Formula	System	Functional	Remark	Initial-state Bader charge of O (no core hole) [e]	Q_Bader of O (final state, incl. core-hole charge) [e]	Adsorbate's uptake of Bader electrons in response to core ionisation (overstates the charge transfer)
α-cristobalite SiO2(101) surface with 4.9 single silanol groups per nm²	O atom (in CH3O3S; bonded to S) of the adsorbed product of the step OH* + MeSO3H → O3SMe* + H2O, coverage 0.61 × 10¹⁴ cm⁻²	r2SCAN on r2SCAN+rVV10 geometries	the product may have lower forms	-1.30	-0.71	0.09